Calculated properties

crystal	symmetry	method	SOC-induced valence-band spin splitting [meV]	VB spin-splitting coefficient α [eV Å]	energy separation of the spin-split conduction bands [meV]	conduction-band spin-splitting coefficient α [eV Å]
PbSO3	No. 62	r2SCAN + spin-orbit coupling	0.00	0.00	0.00	0.00